Computed values

| Compound | Space group | System | Method | Result |
|---|---|---|---|---|
| rhombohedral ScGaF6 | R-3 | NSP calculation | DFT-r2SCAN | mass density 3.56 g/cm3; cohesive energy 5.10 eV/atom |
| rhombohedral LiTaOS | R-3m | - | DFT-r2SCAN | G-modulus 82.1 GPa; Young's modulus E 202 GPa |